{"compound": "Mg2GeO4", "space_group": "P-3m1", "method": "r2SCAN", "hole mass (harmonic mean over directions) [m_e]": 8.619, "shear modulus (Hill average) [GPa]": 68.44, "Young's modulus (Hill average) [GPa]": 172.4, "elastic constant C11 [GPa]": 182.3, "elastic constant C12 [GPa]": 75.45, "experiment": "Mg2GeO4 (spinel, Fd-3m): shear modulus = 110 GPa (single crystal, 298 K)"}
{"compound": "Ga3PAs2", "space_group": "#8", "method": "rev-vdW-DF2", "hole mass (harmonic mean over directions) [m_e]": 0.081}
{"compound": "PbZnSe2", "space_group": "#156", "method": "GLLB-SC", "hole mass (harmonic mean over directions) [m_e]": 0.592}
{"compound": "LiAuTa2O6", "space_group": "#146", "system": "lattice fixed to that of LiAgTa2O6", "method": "PBEsol", "hole mass (harmonic mean over directions) [m_e]": 1.424}